First-principles data

H abstraction from adsorbed SiH3OC(CH3)(CHC(CH3)(O)), giving SiH2OC(CH3)(CHC(CH3)(O))* + H*, on Ni/Si-terminated NiSi(111); harmonic transition-state theory on rev-vdW-DF2 (remark: this method missed its lab check on barriers; a lower, chelated state may have been missed; the barrier may be too low, as DFT didn't follow the whole path); lg(k_fwd/s⁻¹) at 200 °C 11.3; lg(k_fwd/s⁻¹) at 300 °C 11.4; lg(k_fwd/s⁻¹) at 400 °C 11.6
gas-phase abstraction pathway from Si(CH3)4 + OH to Si(CH2)(CH3)3 + H2O; ωB97X-D3(BJ); entropy change of the reaction at 298 K and 1 bar 38.0 J/(mol K); ZPE contribution to the enthalpy of reaction -2.8 kJ/mol
layered hexagonal (held flat) AlN with Nd on 16.7% of the cation sites, stress-free, one quasi-random Al40Nd8N48 cell; r²SCAN+rVV10 (remark: not checked against measurements); a-axis length 3.424 Å; cell length c 4.480 Å
reaction TaHCp2* → TaCp2* + H* on Si-terminated TaSi2(10-12); harmonic transition-state theory on rev-vdW-DF2 (remark: this method missed its lab check on barriers; the barrier may be too low, as DFT didn't follow the whole path; the barrier may be far too high, as the path may not begin at the reactant's lowest pose); lg(k_fwd/s⁻¹) at 200 °C 3.7; lg(k_fwd/s⁻¹) at 300 °C 5.2; lg(k_fwd/s⁻¹) at 400 °C 6.3; 300 °C reverse rate constant per site at unit coverages, log10(k/s⁻¹) 6.1
bare W(110), reaction Hf(MeCp)2Me(OMe) → Hf(MeCp)2(OMe)* + Me* (Hf(MeCp)2Me(OMe) = methoxo(methyl)bis(methylcyclopentadienyl)hafnium) at a full inhibitor layer of pyridine (bound by pyridine → C5H4N* + ½ H2; 4.7 per nm²), less one molecule per cell,, 1.48 nm² cell; r²SCAN+rVV10; transition-state Bader charge of the reacting W atom 0.51 e; transition-state Bader charge of the reacting Hf atom 2.24 e; transition-state Bader charge of the reacting C atom -0.37 e
C adatom on free-standing monolayer InSe; HSE06 (remark: the defect holds the carrier little better than the perfect sheet does; the same atoms are lower as another defect; such values missed their lab check); trap level E_t − E_v (2+/+) -0.67 eV; trap depth E_c − E_t (2+/+) 2.94 eV; vacuum-aligned ε(+2/+1) -7.11 eV
β-Si3N4 (P63/m), C_N–H_i, ground-state structure at each charge state q; HSE06 (remark: the pair may not be bound; its two charges lie on unlike sites or axes; not checked against measurements); (+2/0) charge transition level above the VBM at -1.5% hydrostatic volume change 0.083 eV; (+2/0) charge transition level above the VBM at +1.5% hydrostatic volume change 0.081 eV; thermodynamic transition level ε(+2/0) relative to the valence band maximum under +2% biaxial strain in the (001) plane 0.335 eV; ε(+2/0) − E_VBM for the lowest-energy orientation under [100] uniaxial stress at -1% strain 0.023 eV; ε(+2/0) − E_VBM for the lowest-energy orientation under [100] uniaxial stress at +1% strain 0.094 eV
I4/mmm Pt2Si(112) with one adsorbed F atom per cell, 137 Å² surface supercell; PBEsol + Boltzmann transport (remark: the same calculation in r2SCAN missed its lab check on pure metals); 1 − p, with p the Fuchs specularity parameter (0 for specular reflection) 0.774; (ρ_film − ρ_0)·t/2 for a thick film with two identical surfaces, averaged over current directions 23.36 μΩ cm nm; excess resistivity × film thickness per surface, thick-film limit, for current flow along [11-1] 20.11 μΩ cm nm; excess resistivity × film thickness per surface, thick-film limit, for current flow along [1-10] 26.58 μΩ cm nm; defect cross-section for diffuse scattering -0.8 Å²; Δ(ρt)/n_d with n_d in nm⁻² (clean surface as reference) -0.25 μΩ cm nm
amorphous indium-gallium oxide (1:5 In:Ga), O atom (bonded to 3 Ga at 1.83 to 2.02 Å), pristine, quenched model 2; HSE06 on r²SCAN geometries (remark: such values missed their lab check; a learned potential made the glass); ¹⁷O quadrupole coupling C_Q (eQV_zz/h) 5.41 MHz
second TS in the aqueous Ge-O bond-breaking reaction between HCl and the GeCl3-OGeH3 cluster model of GeO2, 3 further explicit waters, etchant at 1 mol/L, its parts already together, associative path; at this point: H transfer; ωB97M-V/SMD//B3LYP-D4; WBI(Ge–O_leaving) 0.51; net atomic charge of the germanium centre from intrinsic atomic orbitals 1.10 e; IAO partial charge of the leaving oxygen atom -0.83 e
the aqueous cleavage of the Ge-N bond of Ge(OH)3-NHGeH3 (a cluster model of germanium oxynitride) by HCl, 3 further explicit waters, etchant at 1 mol/L, its parts already together, associative path; ωB97M-V/SMD//B3LYP-D4 (remark: this method missed its lab check); ΔG of the reactant complex vs. separated reactants (25 °C) -29.7 kJ/mol; first transition-state free energy referenced to the reactants at infinite separation (germanium–chlorine bond formation, 25 °C) -22.6 kJ/mol; Gibbs free energy of the intermediate (adduct) relative to the separated reactants at 25 °C -33.1 kJ/mol; relative free energy of TS2 at 25 °C (Ge-N cleavage, separated reactants taken as zero) 5.8 kJ/mol; relative Gibbs energy of the post-reaction complex (25 °C, separated reactants as zero) -38.6 kJ/mol
gas-phase dissociation InMe2(OtBu) → InMe(OtBu) + CH3; B2GP-PLYP-D3(BJ)//ωB97X-D3(BJ) (remark: not checked against measurements); bond dissociation energy (BDE) at 0 K 2.54 eV